First-principles data

| Compound | Space group | Functional | Remark | Excess enthalpy over a mechanical mixture of P4/mmm MoRu$_{2}$Si and P4/mmm MoRh$_{2}$Si [meV per atom] |
|---|---|---|---|---|
| MoRuRhSi | I4/mmm | PET-OMat-S (machine-learned potential) | doubtful: the cell and its end members may not have kept one structure | -25.28 |